Calculated properties

- OH/H-terminated Si0.5Ge0.5(100) (Si-OH and Ge-H on every dimer, alternating from side to side along the row), reaction Ge-H* + MoO2Cl2 → Ge-(MoO2Cl2·H)*, slab cell with a surface area of 1.22 nm²: r²SCAN+rVV10 (remark: one random arrangement of the alloy) bond distance of the new H-Mo bond in the final state 1.71 Å, bond distance of the new O-Ge bond in the final state 1.91 Å